Simulation summary

Compound & Symmetry & Case & Functional & Result \\
\hline
ordered W₀.₅Mo₀.₅Te₂ & - & two-dimensional structure, uniaxial strain of -0.75% in the sheet plane, transverse to the shortest primitive vector & PBEsol & VBM depth below vacuum 4.8 eV \\
ordered Hf₀.₅Ti₀.₅N & P6̄m2, no. 187 & +2% [11̄00] uniaxial strain & PBEsol & cell parameter a 3.071 Å; cell length c 5.210 Å; density 10.05 g/cm3; nearest-neighbor distance averaged over all atoms 2.165 Å; smallest first-neighbour distance of hafnium 2.213 Å; longest Hf bond length in the first coordination shell 2.237 Å \\